Ti₃AlTe₆ [R3̄] was studied in DFT (PBEsol), where its DOS near EF (about ±0.2 eV) equals 0.764 states/eV per atom.